First-principles data

reaction GaCl2(NiPr2)(g) + e⁻ → GaCl(NiPr2)⁺(g) + Cl⁻(g) + e⁻; r²SCAN-D4//ωB97X-D3(BJ) (remark: not checked against measurements); Eth (thermochemical, 0 K) 7.23 eV
CuAu-I ordered InGaAs2 [P-4m2], Ag on Ga's site, In and Ga in alternate (001) planes (the real alloy is mostly random), charge -2; r²SCAN (remark: such values missed their lab check; one k-point can split like atoms by about 0.3 eV); initial-state contribution to the As 3d XPS binding-energy shift from the pristine crystal, averaged over 4 atoms 2.5 Å from the defect centre -0.88 eV